Within HSE06, V4TiC5 (R-3m) (at 6 GPa) is found to have a volume of 9 A^3/atom.